Calculated properties

PF<sub>3</sub>/Mo(110), 1.12 nm² cell; rev-vdW-DF2; mean adsorption energy per adsorbate (negative if bound) (0.9 per nm²): -1.54 eV; mean adsorption energy per adsorbate (negative if bound) (1.8 per nm²): -1.55 eV; mean adsorption energy per adsorbate (negative if bound) (2.7 per nm²): -1.55 eV; mean adsorption energy per adsorbate (negative if bound) (3.6 per nm²): -1.57 eV; mean adsorption energy per adsorbate (negative if bound) (4.5 per nm²): -1.56 eV; mean adsorption energy per adsorbate (negative if bound) (5.3 per nm²): -1.45 eV
CH<sub>2</sub>CHCHCH<sub>2</sub>/Ru(10-15), 1.35 nm² cell; r2SCAN+rVV10//rev-vdW-DF2 (remark: at best metastable in rev-vdW-DF2; a forced packing, past saturation); mean adsorption energy per adsorbate (negative if bound) (5.2 per nm²): -1.51 eV
an adlayer of vtms on Cu(111), 1.41 nm² cell, vtms: vinyltrimethylsilane, SiC5H12; r2SCAN+rVV10//rev-vdW-DF2 (remark: not checked against measurements); mean adsorption energy per adsorbate (negative if bound) (0.7 per nm²): -0.94 eV; mean adsorption energy per adsorbate (negative if bound) (1.4 per nm²): -0.93 eV; mean adsorption energy per adsorbate (negative if bound) (2.1 per nm²): -0.94 eV
N(CH<sub>3</sub>)<sub>3</sub>/Rh(111), 1.01 nm² cell; r2SCAN+rVV10//rev-vdW-DF2 (remark: the slab's lower magnetic state isn't used); mean adsorption energy per adsorbate (negative if bound) (1.0 per nm²): -1.60 eV; mean adsorption energy per adsorbate (negative if bound) (2.0 per nm²): -1.39 eV; mean adsorption energy per adsorbate (negative if bound) (3.0 per nm²): -1.20 eV